DFT results

* NaBiS2 [Cmmm]: r2SCAN (remark: doubtful: it includes the strain energy of another functional's geometry) energy relative to the Fdd2 order -9.071 meV/atom